{"formula": "Mg2SeTe", "sg": "Pmc21", "case": "Pm order with 67% unlike pairs", "xc": "r²SCAN", "remark": "doubtful: a label or description may not fit the structure that was computed", "E − E(P3m1 ordering) [meV atom⁻¹]": -13.49}
{"formula": "trigonal AgAuCu3In", "sg": "P-3m1", "case": "P-3m1 order with 0% unlike pairs", "xc": "HSE06", "remark": "doubtful: it includes the strain energy of another functional's geometry", "E − E(P3m1 ordering) [meV atom⁻¹]": 25.04}
{"formula": "trigonal ordered Zr0.75Ti0.25Sb", "sg": "P-3m1", "xc": "LDA", "remark": "doubtful: it includes the strain energy of another functional's geometry", "E − E(P3m1 ordering) [meV atom⁻¹]": 2.803}
{"formula": "monoclinic Th2NAsO", "sg": "Cm", "xc": "HISS", "remark": "doubtful: it includes the strain energy of another functional's geometry", "E − E(P3m1 ordering) [meV atom⁻¹]": 0.715}
{"formula": "Hf3TaAl2C2", "sg": "P-3m1", "case": "P-3m1 order with 0% unlike pairs", "xc": "PET-OMAD-S (machine-learned potential)", "E − E(P3m1 ordering) [meV atom⁻¹]": 8.385}
{"formula": "hexagonal ordered Hf0.5Zr1.5PbAs", "sg": "P-6m2", "xc": "HSEsol+SOC", "remark": "doubtful: it includes the strain energy of another functional's geometry", "E − E(P3m1 ordering) [meV atom⁻¹]": 0.016}
{"formula": "trigonal Nb3TiSi2Sn2", "sg": "P-3m1", "case": "P-3m1 order with 20% unlike pairs", "xc": "M06-SX", "remark": "doubtful: it includes the strain energy of another functional's geometry", "E − E(P3m1 ordering) [meV atom⁻¹]": -0.504}